Formula & Space group & System & Theory & Remark & Result \\
\hline
Sc-Ag-Cu compound Sc4AgCu & P4/mmm & (110) surface plane, 9.1 Å film & DFT-PBEsol & - & density of electronic states g(E) within roughly 0.2 eV on either side of the Fermi level 1.391 states/eV per atom; largest single-site spin moment (m_max) 0.000 Bohr magnetons \\
Mg-Sc-Zr compound MgScZr2 & Pmm2 & (110) surface plane, 5.1 Å film & DFT (LDA) & - & density of electronic states g(E) within roughly 0.2 eV on either side of the Fermi level 1.237 states/eV per atom \\
Ca-Rh-Ir-Sn compound CaRhIrSn2 & P4/nmm & (100) surface plane, 8.8 Å film & DFT-r2SCAN & - & density of electronic states g(E) within roughly 0.2 eV on either side of the Fermi level 0.470 states/eV per atom \\
Au4InSn2 & Pbam & (010) surface, 10.4 Å film & DFT-r2SCAN & - & density of electronic states g(E) within roughly 0.2 eV on either side of the Fermi level 0.326 states/eV per atom \\
Ta4Mo & - & (001) film, about 8 Å thick ({100} on the underlying cubic axes), with Nb for the outermost Ta & DFT-r2SCAN & - & density of electronic states g(E) within roughly 0.2 eV on either side of the Fermi level 1.127 states/eV per atom \\
AgBrCl & Cm & sheet, 4 layers & mBEEF & - & density of electronic states g(E) within roughly 0.2 eV on either side of the Fermi level 0.755 states/eV per atom \\
Co-Pt-Ni compound CoPt4Ni4 & I4/mmm & - & DFT-PBEsol & - & density of electronic states g(E) within roughly 0.2 eV on either side of the Fermi level 1.446 states/eV per atom; spin polarization around the Fermi energy -56.79 %; isotropic shear modulus μ (Hill approximation) 95.61 GPa; Young's modulus (Voigt–Reuss–Hill average) 253.5 GPa; c11 393.2 GPa; c12 151.2 GPa \\
yttrium hafnium phosphide YHfP2 & - & slab model of the (11-20) surface, about 8 Å thick (on the ordered crystal's own axes), with Lu for the outermost Y & DFT-r2SCAN & - & density of electronic states g(E) within roughly 0.2 eV on either side of the Fermi level 0.403 states/eV per atom \\
Sc-Mn-Pt compound ScMnPt2 & I4/mmm & - & r2SCAN+rVV10 & - & density of electronic states g(E) within roughly 0.2 eV on either side of the Fermi level 0.331 states/eV per atom; mean carrier speed at the Fermi energy 6.322 10⁵ m/s; spin polarization around the Fermi energy -19.78 %; largest single-site spin moment (m_max) 4.232 Bohr magnetons \\
Ag-Cu-Al compound AgCu4Al2 & I4/mmm & - & DFT-HSE06 & - & density of electronic states g(E) within roughly 0.2 eV on either side of the Fermi level 0.200 states/eV per atom \\
ZrSnS2Te2 & Pm & sheet, 2 layers & HSEsol & - & density of electronic states g(E) within roughly 0.2 eV on either side of the Fermi level 0.210 states/eV per atom \\
NiAl4 & I4/mmm & (110) surface, 5.9 Å film & SOGGA & doubtful & density of electronic states g(E) within roughly 0.2 eV on either side of the Fermi level 0.465 states/eV per atom \\
La-Au-Ag compound La3Au2Ag3 & P-62m & (10-10) surface plane, 19.3 Å film & r2SCAN+SOC & doubtful & density of electronic states g(E) within roughly 0.2 eV on either side of the Fermi level 0.733 states/eV per atom \\
Rh3Pt & P63/mmc & - & DFT-HSE06 & - & density of electronic states g(E) within roughly 0.2 eV on either side of the Fermi level 1.470 states/eV per atom \\
Ta-Nb-V compound Ta3NbV & C2/m & - & HSE12s & - & density of electronic states g(E) within roughly 0.2 eV on either side of the Fermi level 1.221 states/eV per atom \\
L12 Ni3Ge & - & - & BEEF-vdW & - & density of electronic states g(E) within roughly 0.2 eV on either side of the Fermi level 0.592 states/eV per atom; mean carrier speed at the Fermi energy 1.427 10⁵ m/s \\